| crystal | case | method | remark | result |
|---|---|---|---|---|
| low-cristobalite SiO2(101) (single-silanol coverage: 4.9 nm⁻²) | band of the Si-O stretch of O bonded to Mo and Si (mixed with the bend of OH bonded to Si; one mode per cell) at the reacting site after the step O-H* + Mo(NMe2)4 → O-Mo(NMe2)3* + HNMe2, in-plane cell area of 1.6 nm² | r2SCAN+rVV10 | not checked against measurements; the product may have lower forms | infrared band strength per cell for out-of-plane polarisation 360 km/mol |
| (0001) face of beta-Si3N4 carrying 6.0 NH2 sites and 6.0 NH sites per nm² | band of the umbrella of CH3 bonded to O (2 modes per cell) at the reacting site after the step N-H* + Si(nPr)(OMe)3 → N-Si(nPr)(OMe)2* + MeOH, in-plane cell area of 1.5 nm² | rev-vdW-DF2 | not checked against measurements; the product may have lower forms | infrared band strength per cell for out-of-plane polarisation 2.1 km/mol |
| amorphous HfO2 with 6.7 OH per nm² | band of the bend of OH bonded to Hf (one mode per cell) at the reacting site before the step O-H* + MoO2Cl2 → O-MoO2Cl* + HCl, 1.2 nm² cell | r2SCAN+rVV10 | not checked against measurements; one small patch, and a learned potential made the glass | infrared band strength per cell for out-of-plane polarisation 12 km/mol |
| amorphous InGaZnO4 with 6.9 OH per nm² | band of the antisymmetric Si-O stretch of O bonded to Ga and Si (mixed with the Ga-O stretch of O bonded to Ga and Si; one mode per cell) at the reacting site after the step O-H* + O-SiH3* → (O)2SiH2* + H2 (earlier: SiH3(NiPr2) binds at O-H and loses NiPr2 as HNiPr2), 1.2 nm² cell | DFT (PBEsol) | not checked against measurements; one small patch, and a learned potential made the glass; the product may have lower forms; rough, from few k-points | per-cell infrared absorption intensity summed over x and y in the surface plane 270 km/mol |